Computed values

| Formula | Symmetry | Functional | Average hole effective mass [mₑ] | Electron density-of-states effective mass [mₑ] | Minimum directional electron effective mass [mₑ] | Effective electron mass m_n* in the direction of largest mass [mₑ] | Vertical energy gap from the conduction band edge to the next band up [eV] | m*_DOS,h [mₑ] |
|---|---|---|---|---|---|---|---|---|
| NaSbO3 | Pm-3m, no. 221 | a calculation of effective masses (r2SCAN on HSE06's structure, without spin-orbit coupling) | 1.67 | 0.17 | 0.18 | 0.18 | 5.00 | 8.09 |